Simulation summary

[a collision-limit estimate on CCSD(T)//PBE0-D3(BJ)] gas-phase reaction HfCpF3 → HfCpF2 + F (remark: not checked against measurements): log10 of an upper bound on the high-pressure rate constant in s⁻¹ at 200 °C = -53.9, log10 of an upper bound on the high-pressure rate constant in s⁻¹ at 300 °C = -41.3, log10 of an upper bound on the high-pressure rate constant in s⁻¹ at 400 °C = -32.4
[a collision-limit estimate on CCSD(T)//PBE0-D3(BJ)] the gas-phase reaction SiCl3(acac) → SiCl3 + acac, acac: acetylacetonato (remark: not checked against measurements): log10 of an upper bound on the high-pressure rate constant in s⁻¹ at 200 °C = -23.6, log10 of an upper bound on the high-pressure rate constant in s⁻¹ at 300 °C = -15.8, log10 of an upper bound on the high-pressure rate constant in s⁻¹ at 400 °C = -10.4
[a collision-limit estimate on CCSD(T)//PBE0-D3(BJ)] the gas-phase reaction Al(NH2)(NMe2)2 → Al(NH2)(NMe2) + NMe2 (remark: not checked against measurements): log10 of an upper bound on the high-pressure rate constant in s⁻¹ at 200 °C = -22.5, log10 of an upper bound on the high-pressure rate constant in s⁻¹ at 300 °C = -15.1, log10 of an upper bound on the high-pressure rate constant in s⁻¹ at 400 °C = -9.9
[a collision-limit estimate on ωB97M-V//PBE0-D3(BJ)] gas-phase reaction [La(SiMe3)3]2 → 2 La(SiMe3)3 (remark: not checked against measurements): log10 of an upper bound on the high-pressure rate constant in s⁻¹ at 200 °C = -14.1, log10 of an upper bound on the high-pressure rate constant in s⁻¹ at 300 °C = -7.6, log10 of an upper bound on the high-pressure rate constant in s⁻¹ at 400 °C = -3.1
[a collision-limit estimate on ωB97M(2)//PBE0-D3(BJ)] gas-phase reaction [V(NHMe)4]2 → 2 V(NHMe)4 (remark: not checked against measurements; a ground state's spin is unsure): log10 of an upper bound on the high-pressure rate constant in s⁻¹ at 200 °C = 11.4
[a collision-limit estimate on ωB97M(2)//PBE0-D3(BJ)] gas-phase reaction Hf(vinyl)(OMe)3 → Hf(OMe)3 + vinyl (remark: not checked against measurements): log10 of an upper bound on the high-pressure rate constant in s⁻¹ at 200 °C = -19.0, log10 of an upper bound on the high-pressure rate constant in s⁻¹ at 300 °C = -12.1, log10 of an upper bound on the high-pressure rate constant in s⁻¹ at 400 °C = -7.2
[a collision-limit estimate on ωB97M(2)//PBE0-D3(BJ)] gas-phase reaction MoI2 → MoI + I (remark: not checked against measurements): log10 of an upper bound on the high-pressure rate constant in s⁻¹ at 200 °C = -12.7, log10 of an upper bound on the high-pressure rate constant in s⁻¹ at 300 °C = -7.8, log10 of an upper bound on the high-pressure rate constant in s⁻¹ at 400 °C = -4.4
[a collision-limit estimate on ωB97M-V//PBE0-D3(BJ)] gas-phase reaction Ti(OMe)3(OiPr) → Ti(OMe)2(OiPr) + OMe (remark: not checked against measurements; unsure, as CCSD(T) disagrees): log10 of an upper bound on the high-pressure rate constant in s⁻¹ at 200 °C = -21.1, log10 of an upper bound on the high-pressure rate constant in s⁻¹ at 300 °C = -13.8, log10 of an upper bound on the high-pressure rate constant in s⁻¹ at 400 °C = -8.8
[a collision-limit estimate on ωB97M-V//PBE0-D3(BJ)] the gas-phase reaction CoCl2(PH3) → CoCl2 + PH3 (remark: not checked against measurements): log10 of an upper bound on the high-pressure rate constant in s⁻¹ at 200 °C = 9.4, log10 of an upper bound on the high-pressure rate constant in s⁻¹ at 300 °C = 10.5, log10 of an upper bound on the high-pressure rate constant in s⁻¹ at 400 °C = 11.3
[a collision-limit estimate on PBE0-D3(BJ)] gas-phase reaction S(OMe)2 → S(OMe) + OMe (remark: not checked against measurements): log10 of an upper bound on the high-pressure rate constant in s⁻¹ at 200 °C = -8.6, log10 of an upper bound on the high-pressure rate constant in s⁻¹ at 300 °C = -3.8, log10 of an upper bound on the high-pressure rate constant in s⁻¹ at 400 °C = -0.4
[a collision-limit estimate on PBE0-D3(BJ)] gas-phase reaction ScCp2(tBu) → ScCp2 + tBu (remark: not checked against measurements): log10 of an upper bound on the high-pressure rate constant in s⁻¹ at 200 °C = 1.0, log10 of an upper bound on the high-pressure rate constant in s⁻¹ at 300 °C = 4.4, log10 of an upper bound on the high-pressure rate constant in s⁻¹ at 400 °C = 6.8
[a collision-limit estimate on CCSD(T)//PBE0-D3(BJ)] gas-phase reaction Ga(iPr)3 → Ga(iPr)2 + iPr (remark: not checked against measurements): log10 of an upper bound on the high-pressure rate constant in s⁻¹ at 200 °C = -10.2, log10 of an upper bound on the high-pressure rate constant in s⁻¹ at 300 °C = -4.8, log10 of an upper bound on the high-pressure rate constant in s⁻¹ at 400 °C = -1.0
[a collision-limit estimate on r2SCAN-D4//PBE0-D3(BJ)] gas-phase reaction Hf(NMe2)3(hmds) → Hf(NMe2)3 + hmds, hmds: bis(trimethylsilyl)amido (remark: not checked against measurements): log10 of an upper bound on the high-pressure rate constant in s⁻¹ at 200 °C = -28.3, log10 of an upper bound on the high-pressure rate constant in s⁻¹ at 300 °C = -19.6, log10 of an upper bound on the high-pressure rate constant in s⁻¹ at 400 °C = -13.5
[a collision-limit estimate on ωB97M(2)//PBE0-D3(BJ)] the gas-phase reaction SiMe(OH)3 → Si(OH)3 + Me (remark: not checked against measurements): log10 of an upper bound on the high-pressure rate constant in s⁻¹ at 200 °C = -27.2, log10 of an upper bound on the high-pressure rate constant in s⁻¹ at 300 °C = -19.3, log10 of an upper bound on the high-pressure rate constant in s⁻¹ at 400 °C = -13.8
[a collision-limit estimate on ωB97M-V//PBE0-D3(BJ)] the gas-phase reaction Mo(nPr)Cl5 → MoCl5 + nPr (remark: not checked against measurements; unsure, as CCSD(T) disagrees; at the collision or kT/h limit): log10 of an upper bound on the high-pressure rate constant in s⁻¹ at 200 °C = 13.0, log10 of an upper bound on the high-pressure rate constant in s⁻¹ at 300 °C = 13.1
[a collision-limit estimate on CCSD(T)//PBE0-D3(BJ)] gas-phase reaction RhCp(C2H4)2 → Rh(C2H4)2 + Cp (remark: not checked against measurements): log10 of an upper bound on the high-pressure rate constant in s⁻¹ at 200 °C = -20.6, log10 of an upper bound on the high-pressure rate constant in s⁻¹ at 300 °C = -13.6, log10 of an upper bound on the high-pressure rate constant in s⁻¹ at 400 °C = -8.6
[a collision-limit estimate on CCSD(T)//PBE0-D3(BJ)] the gas-phase reaction LaCp3(NCMe) → LaCp3 + MeCN, NCMe: acetonitrile (remark: not checked against measurements): log10 of an upper bound on the high-pressure rate constant in s⁻¹ at 200 °C = 9.4, log10 of an upper bound on the high-pressure rate constant in s⁻¹ at 300 °C = 10.8, log10 of an upper bound on the high-pressure rate constant in s⁻¹ at 400 °C = 11.7
[a collision-limit estimate on PBE0-D3(BJ)] the gas-phase reaction Cu(acac)(N2) → Cu(acac) + N2, acac: acetylacetonato (remark: not checked against measurements): log10 of an upper bound on the high-pressure rate constant in s⁻¹ at 200 °C = 8.0, log10 of an upper bound on the high-pressure rate constant in s⁻¹ at 300 °C = 9.6, log10 of an upper bound on the high-pressure rate constant in s⁻¹ at 400 °C = 10.7
[a collision-limit estimate on PBE0-D3(BJ)] gas-phase reaction Ir(C5Me5)(cod) → Ir(cod) + C5Me5, cod: 1,5-cyclooctadiene (remark: not checked against measurements): log10 of an upper bound on the high-pressure rate constant in s⁻¹ at 200 °C = -29.4, log10 of an upper bound on the high-pressure rate constant in s⁻¹ at 300 °C = -20.4, log10 of an upper bound on the high-pressure rate constant in s⁻¹ at 400 °C = -14.2
[a collision-limit estimate on r2SCAN-D4//PBE0-D3(BJ)] gas-phase reaction GeCl3Br → GeCl2Br + Cl (remark: not checked against measurements): log10 of an upper bound on the high-pressure rate constant in s⁻¹ at 200 °C = -21.4, log10 of an upper bound on the high-pressure rate constant in s⁻¹ at 300 °C = -14.6, log10 of an upper bound on the high-pressure rate constant in s⁻¹ at 400 °C = -9.8
[a collision-limit estimate on ωB97M-V//PBE0-D3(BJ)] the gas-phase reaction CFCl3 → CFCl2 + Cl (remark: not checked against measurements): log10 of an upper bound on the high-pressure rate constant in s⁻¹ at 200 °C = -17.1, log10 of an upper bound on the high-pressure rate constant in s⁻¹ at 300 °C = -11.0, log10 of an upper bound on the high-pressure rate constant in s⁻¹ at 400 °C = -6.8
[a collision-limit estimate on ωB97M(2)//PBE0-D3(BJ)] gas-phase reaction [LuEt3]2 → 2 LuEt3 (remark: not checked against measurements): log10 of an upper bound on the high-pressure rate constant in s⁻¹ at 200 °C = -5.9, log10 of an upper bound on the high-pressure rate constant in s⁻¹ at 300 °C = -1.5, log10 of an upper bound on the high-pressure rate constant in s⁻¹ at 400 °C = 1.7
[a collision-limit estimate on ωB97M-V//PBE0-D3(BJ)] the gas-phase reaction AlMe(OMe)2 → AlMe(OMe) + OMe (remark: not checked against measurements): log10 of an upper bound on the high-pressure rate constant in s⁻¹ at 200 °C = -34.5, log10 of an upper bound on the high-pressure rate constant in s⁻¹ at 300 °C = -25.2, log10 of an upper bound on the high-pressure rate constant in s⁻¹ at 400 °C = -18.7
[a collision-limit estimate on CCSD(T)//PBE0-D3(BJ)] gas-phase reaction GaBr2 → GaBr + Br (remark: not checked against measurements): log10 of an upper bound on the high-pressure rate constant in s⁻¹ at 200 °C = 0.1, log10 of an upper bound on the high-pressure rate constant in s⁻¹ at 300 °C = 2.7, log10 of an upper bound on the high-pressure rate constant in s⁻¹ at 400 °C = 4.6
[a collision-limit estimate on CCSD(T)//PBE0-D3(BJ)] the gas-phase reaction GeH3F → GeH3 + F (remark: not checked against measurements): log10 of an upper bound on the high-pressure rate constant in s⁻¹ at 200 °C = -40.3, log10 of an upper bound on the high-pressure rate constant in s⁻¹ at 300 °C = -30.3, log10 of an upper bound on the high-pressure rate constant in s⁻¹ at 400 °C = -23.2
[a collision-limit estimate on PBE0-D3(BJ)] gas-phase reaction Pb(OH)2 → Pb(OH) + OH (remark: not checked against measurements): log10 of an upper bound on the high-pressure rate constant in s⁻¹ at 200 °C = -17.8, log10 of an upper bound on the high-pressure rate constant in s⁻¹ at 300 °C = -11.7, log10 of an upper bound on the high-pressure rate constant in s⁻¹ at 400 °C = -7.4
[a collision-limit estimate on r2SCAN-D4//PBE0-D3(BJ)] gas-phase reaction CoCl2(AsH3) → CoCl2 + AsH3 (remark: not checked against measurements): log10 of an upper bound on the high-pressure rate constant in s⁻¹ at 200 °C = 9.9, log10 of an upper bound on the high-pressure rate constant in s⁻¹ at 300 °C = 10.9, log10 of an upper bound on the high-pressure rate constant in s⁻¹ at 400 °C = 11.6
[a collision-limit estimate on ωB97M(2)//PBE0-D3(BJ)] gas-phase reaction VCl3(NEt2) → VCl3 + NEt2 (remark: not checked against measurements): log10 of an upper bound on the high-pressure rate constant in s⁻¹ at 200 °C = -13.5, log10 of an upper bound on the high-pressure rate constant in s⁻¹ at 300 °C = -7.8, log10 of an upper bound on the high-pressure rate constant in s⁻¹ at 400 °C = -3.7
[a collision-limit estimate on ωB97M-V//PBE0-D3(BJ)] gas-phase reaction PF3 → PF2 + F (remark: not checked against measurements): log10 of an upper bound on the high-pressure rate constant in s⁻¹ at 200 °C = -42.9, log10 of an upper bound on the high-pressure rate constant in s⁻¹ at 300 °C = -32.3, log10 of an upper bound on the high-pressure rate constant in s⁻¹ at 400 °C = -24.9
[a collision-limit estimate on PBE0-D3(BJ)] the gas-phase reaction GaCp3 → GaCp2 + Cp (remark: not checked against measurements; a species has a lower, rearranged form): log10 of an upper bound on the high-pressure rate constant in s⁻¹ at 200 °C = -5.9, log10 of an upper bound on the high-pressure rate constant in s⁻¹ at 300 °C = -1.2, log10 of an upper bound on the high-pressure rate constant in s⁻¹ at 400 °C = 2.1
[a collision-limit estimate on ωB97M-V//PBE0-D3(BJ)] the gas-phase reaction ReCp(CO)2(SMe2) → ReCp(CO)(SMe2) + CO (remark: not checked against measurements): log10 of an upper bound on the high-pressure rate constant in s⁻¹ at 200 °C = -10.8, log10 of an upper bound on the high-pressure rate constant in s⁻¹ at 300 °C = -5.7, log10 of an upper bound on the high-pressure rate constant in s⁻¹ at 400 °C = -2.1
[a collision-limit estimate on CCSD(T)//PBE0-D3(BJ)] gas-phase reaction SBr2 → SBr + Br (remark: not checked against measurements): log10 of an upper bound on the high-pressure rate constant in s⁻¹ at 200 °C = -5.9, log10 of an upper bound on the high-pressure rate constant in s⁻¹ at 300 °C = -2.1, log10 of an upper bound on the high-pressure rate constant in s⁻¹ at 400 °C = 0.6